{"compound": "(100) CdTe surface", "space_group": "Pnma", "system": "14.1 Å thin film", "method": "sX-LDA", "calculated smallest direct gap [eV]": 1.185, "measured": "bulk CdTe (F-43m): band gap 1.44 eV (298 K)"}
{"compound": "LaFBrI", "space_group": "R3m", "system": "tellurium substitutional on iodine, 1 out of 7", "method": "rVV10", "net spin moment of the cell [μB]": 1, "largest spin moment on one atom [μB]": 0.577}
{"compound": "TiFePt2", "space_group": "I4/mmm", "method": "r2SCAN", "lattice constant a [Å]": 3.888, "lattice constant c [Å]": 7.645, "density [g/cm³]": 14.19, "mean distance to the nearest neighbour [Å]": 2.726, "shortest distance between two atoms [Å]": 2.726}
{"compound": "(101) SrRuZnP surface", "space_group": "P4/nmm", "system": "11.1 Å thin film", "method": "PBEsol", "work function [eV]": 3.65}
{"compound": "SrAg3Ga2", "space_group": "C2/m", "method": "r2SCAN", "lattice constant a [Å]": 16.55, "lattice constant b [Å]": 4.348, "lattice constant c [Å]": 7.906, "density [g/cm³]": 7.123, "mean distance to the nearest neighbour [Å]": 2.719, "β of the conventional cell [°]": 115.5}
{"compound": "TaCo2Al", "space_group": "Fm-3m", "system": "strontium substitutional on tantalum, 1 out of 8", "method": "PBEsol+SOC", "density of states within about 0.4 eV of the Fermi level [states/eV per atom]": 0.606, "net spin moment of the cell [μB]": 12, "largest spin moment on one atom [μB]": 0.866, "largest orbital moment on one atom, in size [μB]": 0.047}
{"compound": "Ag2RuBr6", "space_group": "R-3", "method": "r2SCAN+D3(BJ)", "largest spin moment on one atom [μB]": 1.164}
{"compound": "Mg4LaGa3", "space_group": "P4/mmm", "system": "neutral gallium vacancy (9-fold site), 32-atom supercell, referenced to the pure elements", "method": "HSE06", "remark": "doubtful: it includes the strain energy of another functional's geometry", "defect formation energy [eV]": 1.80}
{"compound": "(001) RhSbS surface", "space_group": "P2_13", "system": "9.0 Å thin film", "method": "HSE06", "electron affinity [eV]": 4.55}
{"compound": "Ge4SSe2Te", "space_group": "Pm", "system": "atomically thin sheet, 2-layer slab", "method": "r2SCAN+rVV10", "remark": "doubtful", "electron affinity [eV]": 3.54}
{"compound": "Ge2Si5C5", "space_group": "P3m1", "system": "neutral germanium vacancy (3-fold site), 48-atom supercell, referenced to the pure elements", "method": "r2SCAN", "defect formation energy [eV]": 5.61}
{"compound": "1T-PtS2", "space_group": "P-3m1", "system": "cadmium substitutional on platinum, 1 out of 9", "method": "r2SCAN+rVV10", "lattice constant a [Å]": 3.598, "lattice constant c [Å]": 4.849, "mean distance from the doped site to its 6 nearest neighbours [Å]": 2.606, "change in volume per atom [%]": -2.911}